We ran DFT (r2SCAN) on 6H-Ba<sub>3</sub>LuRu<sub>2</sub>O<sub>9</sub> and found that its largest local spin moment inside an integration sphere is 1.35 Bohr magnetons and its min E(other magnetic orders) − min E(altermagnetic orders) is -88 meV per magnetic atom.
We ran DFT (r2SCAN) on Cs<sub>2</sub>K<sub>3</sub>OsO<sub>6</sub> (C2/m, monoclinic) and found that its largest local spin moment inside an integration sphere is 0.40 Bohr magnetons.
We ran DFT (r2SCAN) on MgAu(SeO<sub>3</sub>)<sub>2</sub> (C2/m, monoclinic) and found that its largest local spin moment inside an integration sphere is 0.45 Bohr magnetons.
When Nb<sub>6</sub>FeNi (Pm-3, cubic) is calculated with DFT (r2SCAN), the largest local spin moment inside an integration sphere is 2.46 Bohr magnetons.
When PbFe(SeO<sub>4</sub>)<sub>2</sub> (C2/m, monoclinic) is calculated with r²SCAN+U, the largest local spin moment inside an integration sphere is 3.44 Bohr magnetons.
We ran DFT (r2SCAN) on Cr2IrN (R3m) and found that its largest local spin moment inside an integration sphere is 2.22 Bohr magnetons.
When Ru<sub>2</sub>FeSi (P4/mmm, tetragonal) is calculated with DFT (r2SCAN), the largest local spin moment inside an integration sphere is 3.14 Bohr magnetons. When Ru2FeSi (Heusler, L21/B2, Fm-3m) is measured, the ordered moment is 3.7 μB (for Fe, 4.2 K).
We ran DFT (r2SCAN) on V<sub>3</sub>GaN (Cmcm, orthorhombic) and found that its largest local spin moment inside an integration sphere is 0.51 Bohr magnetons.